Simulation summary

Within PBEsol, Ir3CuAl4 (P4/mmm, No. 123) is found to have an elastic stiffness coefficient c33 of 287.2 GPa, an elastic stiffness coefficient c44 of 128.7 GPa, a VRH Poisson's ratio of 0.325, a longitudinal wave speed c_L in a polycrystal of 5.311 km/s, a shear sound speed (polycrystalline) of 2.707 km/s and an elastic Debye temperature θ_D of 381.3 K. Within PBEsol, NbRh2Al3 (P4/mmm, No. 123) is found to have an elastic stiffness coefficient c33 of 256.1 GPa, an elastic stiffness coefficient c44 of 124.6 GPa, a VRH Poisson's ratio of 0.281, a longitudinal wave speed c_L in a polycrystal of 6.512 km/s, a shear sound speed (polycrystalline) of 3.595 km/s and an elastic Debye temperature θ_D of 492.4 K. Within PBEsol, Ti3HfAl2C2 (P3m1, No. 156) is found to have an elastic stiffness coefficient c33 of 275.3 GPa, an elastic stiffness coefficient c44 of 112.6 GPa, a VRH Poisson's ratio of 0.181, a longitudinal wave speed c_L in a polycrystal of 7.172 km/s, a shear sound speed (polycrystalline) of 4.477 km/s and an elastic Debye temperature θ_D of 604.8 K. CaAgPtGe2 (I-4m2, No. 119) was studied in PBEsol, where its elastic stiffness coefficient c33 equals 149.8 GPa, its elastic stiffness coefficient c44 equals 34.56 GPa, its ħω_p (directional average) equals 5.318 eV, its free-carrier plasma energy in the ab plane equals 4.948 eV, its c-axis Drude plasma frequency equals 5.990 eV and its direction-averaged ρλ equals 12.74 10⁻¹⁶ Ω m². Cs3PS3 (R3m, No. 160) was studied in PBEsol, where its elastic stiffness coefficient c33 equals 48.35 GPa, its elastic stiffness coefficient c44 equals 8.28 GPa, its VRH Poisson's ratio equals 0.282, its longitudinal wave speed c_L in a polycrystal equals 2.555 km/s, its shear sound speed (polycrystalline) equals 1.408 km/s and its elastic Debye temperature θ_D equals 146.2 K. HfZrMoTe6 (P3m1) was studied in rVV10, where its elastic stiffness coefficient c33 equals 45.54 GPa, its elastic stiffness coefficient c44 equals 18.95 GPa and its VRH Poisson's ratio equals 0.238. LaSc2Ga3 (P4/mmm) was studied in HISS, where its elastic stiffness coefficient c33 equals 115.8 GPa, its elastic stiffness coefficient c44 equals 68.49 GPa and its VRH Poisson's ratio equals 0.247. WMo8 (I4/mmm, No. 139) was studied in PBEsol, where its elastic stiffness coefficient c33 equals 502.5 GPa, its elastic stiffness coefficient c44 equals 112.0 GPa, its VRH Poisson's ratio equals 0.301, its longitudinal wave speed c_L in a polycrystal equals 6.346 km/s, its shear sound speed (polycrystalline) equals 3.386 km/s and its elastic Debye temperature θ_D equals 452.9 K. Within PBEsol, Ni2AuIn (P4/mmm, No. 123) is found to have an elastic stiffness coefficient c33 of 208.1 GPa, an elastic stiffness coefficient c44 of 98.51 GPa, a VRH Poisson's ratio of 0.326, a longitudinal wave speed c_L in a polycrystal of 4.537 km/s, a shear sound speed (polycrystalline) of 2.304 km/s and an elastic Debye temperature θ_D of 317.9 K. Zr4PdAu (P4/mmm, No. 123) was studied in HSE06, where its elastic stiffness coefficient c33 equals 153.6 GPa, its elastic stiffness coefficient c44 equals 73.73 GPa, its VRH Poisson's ratio equals 0.315, its longitudinal wave speed c_L in a polycrystal equals 4.722 km/s, its shear sound speed (polycrystalline) equals 2.455 km/s and its elastic Debye temperature θ_D equals 298.7 K. Within PBEsol, In5AsSb4 (R3m) is found to have an elastic stiffness coefficient c33 of 82.66 GPa, an elastic stiffness coefficient c44 of 18.87 GPa, a VRH Poisson's ratio of 0.297, a theoretical Vickers hardness (H_v, empirical model) of 3.178 GPa, a longitudinal wave speed c_L in a polycrystal of 3.587 km/s and a shear sound speed (polycrystalline) of 1.928 km/s. Within PBEsol, CuAgSn (P4/nmm, No. 129) is found to have an elastic stiffness coefficient c33 of 139.9 GPa, an elastic stiffness coefficient c44 of 5.76 GPa, a ħω_p (directional average) of 7.570 eV, a free-carrier plasma energy in the ab plane of 7.874 eV, a c-axis Drude plasma frequency of 6.921 eV and a direction-averaged ρλ of 9.449 10⁻¹⁶ Ω m². Within PBEsol, In4NPAs2 (P3m1, No. 156) is found to have an elastic stiffness coefficient c33 of 129.2 GPa, an elastic stiffness coefficient c44 of 22.57 GPa, a VRH Poisson's ratio of 0.333, a theoretical Vickers hardness (H_v, empirical model) of 3.773 GPa, a longitudinal wave speed c_L in a polycrystal of 4.202 km/s and a shear sound speed (polycrystalline) of 2.104 km/s. MgHf4InC2 (P-6m2, No. 187) was studied in PBEsol, where its elastic stiffness coefficient c33 equals 213.3 GPa, its elastic stiffness coefficient c44 equals 26.82 GPa, its VRH Poisson's ratio equals 0.293, its longitudinal wave speed c_L in a polycrystal equals 4.326 km/s, its shear sound speed (polycrystalline) equals 2.341 km/s and its elastic Debye temperature θ_D equals 299.3 K. Within PBEsol, Zr4CN3 (I4/mmm, No. 139) is found to have an elastic stiffness coefficient c33 of 554.3 GPa, an elastic stiffness coefficient c44 of 141.6 GPa, a VRH Poisson's ratio of 0.230, a longitudinal wave speed c_L in a polycrystal of 8.230 km/s, a shear sound speed (polycrystalline) of 4.871 km/s and an elastic Debye temperature θ_D of 701.0 K. Mg3Rh2PtIn3 (P-62m, No. 189) was studied in PBEsol, where its elastic stiffness coefficient c33 equals 124.5 GPa, its elastic stiffness coefficient c44 equals 47.52 GPa, its VRH Poisson's ratio equals 0.320, its longitudinal wave speed c_L in a polycrystal equals 4.358 km/s, its shear sound speed (polycrystalline) equals 2.243 km/s and its elastic Debye temperature θ_D equals 288.6 K. Within PBEsol, RuCu2Al3 (P4/mmm, No. 123) is found to have an elastic stiffness coefficient c33 of 227.3 GPa, an elastic stiffness coefficient c44 of 108.8 GPa, a ħω_p (directional average) of 5.511 eV, a free-carrier plasma energy in the ab plane of 6.007 eV, a c-axis Drude plasma frequency of 4.354 eV and a direction-averaged ρλ of 15.16 10⁻¹⁶ Ω m². LaIr2Ga2 (I4/mmm, No. 139) was studied in HSE06, where its elastic stiffness coefficient c33 equals 186.7 GPa, its elastic stiffness coefficient c44 equals 59.09 GPa, its VRH Poisson's ratio equals 0.277, its longitudinal wave speed c_L in a polycrystal equals 4.275 km/s, its shear sound speed (polycrystalline) equals 2.373 km/s and its elastic Debye temperature θ_D equals 295.9 K. Within PBEsol, Y2ZnGeO6 (R3, No. 146) is found to have an elastic stiffness coefficient c33 of 128.6 GPa, an elastic stiffness coefficient c44 of 52.90 GPa, a VRH Poisson's ratio of 0.304, a longitudinal wave speed c_L in a polycrystal of 5.854 km/s, a shear sound speed (polycrystalline) of 3.107 km/s and an elastic Debye temperature θ_D of 459.8 K. Fe2SiGe (P4/mmm, No. 123) was studied in r²SCAN, where its elastic stiffness coefficient c33 equals 443.0 GPa, its elastic stiffness coefficient c44 equals 58.70 GPa, its VRH Poisson's ratio equals 0.336, its longitudinal wave speed c_L in a polycrystal equals 6.622 km/s, its shear sound speed (polycrystalline) equals 3.288 km/s and its elastic Debye temperature θ_D equals 495.4 K. Au2PtZn4 (R-3m, No. 166) was studied in PBEsol, where its elastic stiffness coefficient c33 equals 201.9 GPa, its elastic stiffness coefficient c44 equals 26.60 GPa, its VRH Poisson's ratio equals 0.379, its longitudinal wave speed c_L in a polycrystal equals 3.727 km/s, its shear sound speed (polycrystalline) equals 1.647 km/s and its elastic Debye temperature θ_D equals 219.9 K. Within PBEsol, Zr3Rh2PdAl3 (P-62m, No. 189) is found to have an elastic stiffness coefficient c33 of 158.8 GPa, an elastic stiffness coefficient c44 of 84.60 GPa, a VRH Poisson's ratio of 0.357, a longitudinal wave speed c_L in a polycrystal of 5.524 km/s, a shear sound speed (polycrystalline) of 2.605 km/s and an elastic Debye temperature θ_D of 339.5 K. ScCu2YO4 (P-3m1) was studied in PBEsol, where its elastic stiffness coefficient c33 equals 331.8 GPa, its elastic stiffness coefficient c44 equals 15.65 GPa, its VRH Poisson's ratio equals 0.371, its longitudinal wave speed c_L in a polycrystal equals 6.187 km/s, its shear sound speed (polycrystalline) equals 2.800 km/s and its elastic Debye temperature θ_D equals 391.7 K. Within PBEsol, K2NaLiS2 (P-4m2) is found to have an elastic stiffness coefficient c33 of 43.88 GPa, an elastic stiffness coefficient c44 of 13.68 GPa, a VRH Poisson's ratio of 0.275, a longitudinal wave speed c_L in a polycrystal of 4.863 km/s, a shear sound speed (polycrystalline) of 2.710 km/s and an elastic Debye temperature θ_D of 314.7 K.